First-principles data

In-Ga-Zn oxide (amorphous, 3:1:1 metal atomic ratio), O atom (bonded to 2 In and 1 Zn; 3.98 Å from the defect) at an O vacancy with one H 2.2 Å away (charge -1; as H on metal; the missing O was bonded to 2 In and 1 Zn; the metals nearest to the vacant site are In at 1.6 Å, Zn at 1.7 Å, In at 2.4 Å, Ga at 3.3 Å and In at 3.5 Å); DFT (r2SCAN) (remark: such values missed their lab check; a learned potential made the glass; it may ionize in a larger cell; metals trap two of the electrons, and in HSE06 such forms are almost never as stable as charge +1); C_Q (e²qQ/h) of ¹⁷O: 3.70 MHz; EFG asymmetry parameter η: 0.54